Calculated properties

| formula | case | functional | remark | result |
|---|---|---|---|---|
| Si vacancy near the interface of coherently strained Si<sub>0.5</sub>Ge<sub>0.5</sub> on a Si(001) substrate | 0.7 Å into the Si from interface 1, at a site bonded to 1 Ge + 3 Si | HISS | one site in one model; one charge is only metastable; the defect moves or rebonds away from this site; a nearby site is lower; a lower state of another sort isn't counted; the same calculation in HSE06 missed its lab check | defect transition level (0/-1) above E<sub>V</sub> of Si<sub>0.5</sub>Ge<sub>0.5</sub> -0.12 eV |
| H interstitial at the SiO<sub>2</sub>/Si<sub>0.5</sub>Ge<sub>0.5</sub>(001) interface (Si<sub>0.5</sub>Ge<sub>0.5</sub> strained to Si) | 8.4 Å into Si<sub>0.5</sub>Ge<sub>0.5</sub> from interface 1, bonded to 1 Ge + 1 Si at charge +1 and to 1 Si at charge -1 | TASK | one site in one model; a metastable level in HSE06; the same calculation in HSE06 missed its lab check | defect transition level (+1/0) above E<sub>V</sub> of Si<sub>0.5</sub>Ge<sub>0.5</sub> 0.34 eV |